HSE06@PBE run on CaLiP in P-62m, No. 189 finished: computed Eg (direct) = 2.325 eV
PET-OMat-S (machine-learned potential) run on GaAuTe₂ in R3m, No. 160 finished: VRH shear modulus G = 11.87 GPa, aggregate Young's modulus Y (VRH) = 32.52 GPa, C11 = 64.54 GPa, C12 = 44.85 GPa, C13 = 22.66 GPa, C33 = 66.43 GPa
PET-MAD-S 1.6 (machine-learned potential) run on Al₂LuLaO₆ in R32, No. 155, (0001) plane strained biaxially by +2.4% finished: mean atomic volume = 10.8 Å³ per atom
GGA-PBE run on MnCoNi2B4 in Pm finished: total magnetic moment per atom = 0.09 μB/atom
MACE-MPA-0 (machine-learned potential) run on NbVO₄ in Pmma, No. 51, uniaxial [010] strain of +1.5% finished: mean atomic volume = 18.8 Å³ per atom
PBE+D3(BJ) run on PbTiCl6 in R3 finished: C13 = 6.88 GPa, C33 = 20.52 GPa, C44 = 7.42 GPa, Poisson's ratio (Hill) = 0.321
HSEsol run on Heusler SnFe₂Ti, under +3.38% shear between [001] and [110] finished: computed Eg (direct) = 1.420 eV
GGA-PBE run on Ni₄PtSi₅ in P4/mmm, No. 123 finished: mean atomic volume = 12.1 Å³ per atom